r²SCAN+rVV10 run on Bi3SrZr in Pbcm finished: absolute value of eQV_zz/h at the zirconium nucleus = 30.1 MHz, maximum zirconium nuclear quadrupole resonance (NQR) frequency = 8.92 MHz
r²SCAN+U run on ZnMnGeO4 in Pnma finished: absolute value of eQV_zz/h at the manganese nucleus = 18.2 MHz, maximum manganese nuclear quadrupole resonance (NQR) frequency = 5.28 MHz, EFG tensor eigenvalue V_zz for Ge = -4.75 ×10²¹ V/m², Ge-site field-gradient asymmetry parameter = 0.89, absolute value of eQV_zz/h at the germanium nucleus = 22.5 MHz, maximum germanium nuclear quadrupole resonance (NQR) frequency = 3.50 MHz
r²SCAN run on Ba2Ag4Zn3Al in P-4m2 finished: absolute value of eQV_zz/h at the aluminum nucleus = 2.11 MHz, maximum aluminum nuclear quadrupole resonance (NQR) frequency = 0.633 MHz
r²SCAN run on AsHf2Ni9 in P4/mmm finished: absolute value of eQV_zz/h at the arsenic nucleus = 14.4 MHz, maximum arsenic nuclear quadrupole resonance (NQR) frequency = 7.21 MHz
r²SCAN run on BPPd6Sr2 in R-3m finished: absolute value of eQV_zz/h at the boron nucleus = 0.277 MHz, maximum boron nuclear quadrupole resonance (NQR) frequency = 0.139 MHz, EFG tensor eigenvalue V_zz for P = -3.42 ×10²¹ V/m², P-site field-gradient asymmetry parameter = 0.00
r²SCAN run on GeMnOTe in P2_1/m finished: absolute value of eQV_zz/h at the germanium nucleus = 98.6 MHz, maximum germanium nuclear quadrupole resonance (NQR) frequency = 16.3 MHz, EFG tensor eigenvalue V_zz for O = -5.17 ×10²¹ V/m², O-site field-gradient asymmetry parameter = 0.13, absolute value of eQV_zz/h at the oxygen nucleus = 3.20 MHz, maximum oxygen nuclear quadrupole resonance (NQR) frequency = 0.957 MHz
r²SCAN run on Au3InMg2Sr3 in Amm2 finished: absolute value of eQV_zz/h at the indium nucleus = 59.9 MHz, maximum indium nuclear quadrupole resonance (NQR) frequency = 9.97 MHz
r²SCAN+rVV10 run on Br6NaTcTl in P-31c finished: absolute value of eQV_zz/h at the bromine nucleus = 250 MHz, maximum bromine nuclear quadrupole resonance (NQR) frequency = 126 MHz